crystal & symmetry & case & theory & remark & result & expt. \\
\hline
rhombohedral ordered Ge₀.₅Si₀.₅N & #160 & - & DFT (LDA) & doubtful: it includes the strain energy of another functional's geometry & formation enthalpy -0.79 eV/atom & - \\
tetragonal CoCuInAl & #99 & - & DFT (PBE) & - & N(E) within ~0.2 eV of EF 0.331 states/eV per atom; average Fermi velocity 6.220 10⁵ m/s; spin polarization P close to the Fermi level -0.73 %; maximum site-projected spin moment 0.626 μ_B & - \\
monoclinic Cd₂InAl₃O₈ & #8 & - & MACE-MPA-0 (machine-learned potential) & - & minimum optical phonon frequency ω_min at the Γ point (imaginary modes negative) 74.08 cm-1 & - \\
Ni4SiGe3 & Pm & -1.6% biaxial strain in the (100) plane & MACE-MPA-0 (machine-learned potential) & - & strain energy 3.318 meV per atom; average in-plane stress (tensile positive) -2.525 GPa & - \\
Cu2CdZnO4 & Pm & - & AM05 & - & formation enthalpy -0.73 eV/atom & - \\
hexagonal InGaSeTe & #187 & - & DFT (LDA) & - & computed E_gap 0.00 eV & - \\
orthorhombic TiW & #59 & - & EAM (force field) & doubtful: it relaxed to a cell whose proportions differ from the given one's by over 8% & mean atomic volume 17.6 Å³/atom & - \\
hexagonal YFeO₃ & #194 & spins ferromagnetic & DFT (r2SCAN) & - & net magnetization 1.00 μ_B/atom & - \\
tetragonal MnZn₃ & #123 & - & DFT (PBEsol) & - & N(E) within ~0.4 eV of EF 0.429 states/eV per atom; maximum site-projected spin moment 3.014 μ_B & MnZn3 (α): ordered moment 2.5 μB (for Mn, neutron diffraction) \\
orthorhombic Y₃Al₅N₈ & #35 & - & PET-MAD-S 1.6+D3(BJ) (machine-learned potential) & - & formation enthalpy -1.50 eV/atom & - \\
orthorhombic Fe₂CoPd₂Ni & #38 & -1.5% uniaxial strain along [010] & DFT (PBEsol) & - & N(E) within ~0.2 eV of EF 0.793 states/eV per atom; spin polarization P close to the Fermi level -63.09 %; maximum site-projected spin moment 2.981 μ_B & - \\
cubic Li₂RhAl & #216 & - & DFT (PBEsol) & - & formation enthalpy -0.45 eV/atom & - \\
Pt2SSe2Te & Pm & - & PBE+D3(BJ) & - & formation enthalpy -0.38 eV/atom & - \\
monoclinic ordered Ga₁.₅Al₀.₅O₃ & #8 & +3.6% uniaxial strain along [100], other dimensions held & DFT (PBEsol) & - & mean NN distance 1.874 Å; minimum first-shell distance around Ga 1.848 Å; maximum first-shell bond length around gallium 2.081 Å & - \\
orthorhombic Mg₃Cd₃Zn₂O₈ & #25 & -1.5% biaxial strain in the (001) plane & DFT (r2SCAN) & - & mean atomic volume 10.7 Å³/atom & - \\
HfC & Fm-3m & on the lattice of TiC & DFT (PBEsol) & - & N(E) within ~0.2 eV of EF 0.124 states/eV per atom; GH 292.7 GPa; Young's modulus (Voigt–Reuss–Hill average) 747.5 GPa; elastic constant C11 1214 GPa; elastic constant C12 230.3 GPa; elastic constant C44 204.0 GPa & unstrained HfC (B1 NaCl, Fm-3m): shear modulus 195 GPa (298 K); unstrained HfC (rock salt, Fm-3m): Young's modulus 424 GPa \\